SevenNet-l3i5 (machine-learned potential) run on Zr6RuBi2 in P31m, neutral Ru-on-Bi antisite, 27-atom cell, from the pure elements finished: formation enthalpy = 0.68 eV
r2SCAN run on Ta6GaSb in Pm-3 finished: length of lattice vector a = 5.223 Å
rev-vdW-DF2 run on ScTi2Zn6 in P6/mmm finished: density of electronic states g(E) within roughly 0.2 eV on either side of the Fermi level = 0.847 states/eV per atom
PBEsol run on SrAu6Ga4 in P-6m2, Cd_Ga center (9-fold site), sublattice concentration 1/12 finished: energy of substitution = 0.42 eV